First-principles data

crystal	case	theory	remark	result
Si-terminated TaSi2(10-12) with 5.2 Cl per nm² preadsorbed plus a further adsorbed Cl atom	in-plane cell area 1.53 nm²	optB88-vdW//rev-vdW-DF2	the same calculation in rev-vdW-DF2 missed its lab check on clean surfaces	adsorption energy (negative if bound) -3.56 eV; change in adsorption energy from the clean surface (positive if weaker) 0.01 eV
pyridine adsorbed on α-cristobalite SiO2(101) with 4.9 Si-H per nm²	associative (non-dissociative) adsorption at 0.61 nm⁻²	ωB97M-V//r²SCAN+rVV10	not checked against measurements	adsorption energy (negative if bound) -0.40 eV
MoO2 adsorbed on the Si-terminated Mo3Si(110) surface precovered with 14.8 Si atoms/nm²	in-plane cell area 1.35 nm²	optB88-vdW//rev-vdW-DF2	the same calculation in rev-vdW-DF2 missed its lab check on clean surfaces; the surface itself rearranges; a ligand has nearly left the adsorbed molecule; the layer has a lower arrangement that the search missed	adsorption energy (negative if bound) -5.19 eV; change in adsorption energy from the clean surface (positive if weaker) 0.56 eV
chd adsorbed on Ru(0001) precovered with 1.3 hfac per nm²	1.59 nm² cell, chd: 1,3-cyclohexadiene, hfac: hexafluoroacetylacetonate	optB88-vdW//rev-vdW-DF2	the same calculation in rev-vdW-DF2 missed its lab check on clean surfaces	adsorption energy (negative if bound) -2.62 eV